[DFT-HSE06] CuAl₃P₂Se₂ [P4̄m2, No. 115]: theoretical direct band gap = 1.92 eV, theoretical Eg^SOC = 1.89 eV, D_calc = 3.57 g cm⁻³, energy above the lowest-energy combination of other phases = 8 meV per atom
[DFT-r2SCAN] Fe3Al2Si3 [P-1], interstitial K: difference in total cell magnetic moment (with minus without one interstitial K atom) = 1 μB